| crystal | case | method | remark | core-level O 1s binding-energy shift (relative to its element's mean in the defect-free film) [eV] |
|---|---|---|---|---|
| a-InGaZnO4 cooled at a rate of 3 × 10¹² K/s | O atom (neighbours In at 2.03 Å (which has 5 O), In at 2.13 Å (5 O), In at 2.20 Å (6 O); 2.76 Å from the defect) at an O vacancy (charge +2; the missing O was bonded to 1 In and 1 Ga; nearest metals In at 2.3 Å, Zn at 2.9 Å, Ga at 3.1 Å, In at 3.2 Å and In at 3.3 Å) | HSE06 ΔSCF on r2SCAN geometries | not checked against measurements; a learned potential made the glass; includes a lasting rearrangement of the glass; without the cell's charged background, about 0.2 eV higher per unit of positive charge | -0.13 |
| gallium zinc oxide (amorphous, 5 Ga per 1 Zn) | O atom (of a hydroxyl; neighbours Ga at 1.92 Å (which has 4 O), Ga at 1.95 Å (5 O); H at 0.993 Å; 0.99 Å from the defect) at interstitial H (charge +1; as a hydroxyl; nearest metals Ga at 2.3 Å, Ga at 2.4 Å, Ga at 2.7 Å, Ga at 2.9 Å and Ga at 3.0 Å) | LAK ΔSCF on r2SCAN geometries | a learned potential made the glass; without the cell's charged background, about 0.2 eV higher per unit of positive charge | 1.42 |